{"formula": "Nb5In2", "sg": "C2/m", "case": "(001) surface, 14.7 Å film", "xc": "HISS", "E_vac − E_F [eV]": 3.8}
{"formula": "Mn4GaAl(100) surface", "sg": "Cmmm", "case": "thickness t = 5.8 Å", "xc": "r2SCAN", "E_vac − E_F [eV]": 4.4}
{"formula": "Rh3In(100) surface", "sg": "Pmmn", "case": "thickness t = 4.5 Å", "xc": "r2SCAN", "E_vac − E_F [eV]": 4.7}
{"formula": "Cr3CoTe8", "sg": "C2/m", "case": "2D form, 2-layer-thick film", "xc": "rVV10", "E_vac − E_F [eV]": 5.1}
{"formula": "ScRhAs(10-10) surface", "sg": "P-62m", "case": "thickness t = 11.4 Å", "xc": "PBEsol", "E_vac − E_F [eV]": 3.6}
{"formula": "BaPdInSn2", "case": "(100)-oriented slab, ~10 Å thick, indexed on the ordered crystal's axes", "xc": "PBEsol", "E_vac − E_F [eV]": 3.6}
{"formula": "TaW2Mo(110) surface", "sg": "F-43m", "case": "thickness t = 9.0 Å", "xc": "PBEsol", "E_vac − E_F [eV]": 4.8}
{"formula": "Lu2PbCl2", "sg": "R-3m", "case": "2D form, 3-layer-thick film", "xc": "rVV10", "E_vac − E_F [eV]": 3.5}
{"formula": "Ba3Ge4", "sg": "Immm", "case": "(010) surface, 10.0 Å film", "xc": "r2SCAN", "E_vac − E_F [eV]": 3.1}
{"formula": "HfTi2O", "case": "(100)-oriented slab, slab thickness of about 9 Å, indexed in the ordered cell, Ti atoms nearest the surface replaced with Mo", "xc": "PBEsol", "E_vac − E_F [eV]": 4.0}
{"formula": "Z phase (NbCrN)", "case": "(101) surface plane, thickness t = 8.3 Å", "xc": "r2SCAN", "E_vac − E_F [eV]": 4.3}
{"formula": "ZrFeSb", "sg": "P63mc", "case": "(11-20) surface, 10.8 Å film", "xc": "HSE06", "E_vac − E_F [eV]": 4.0}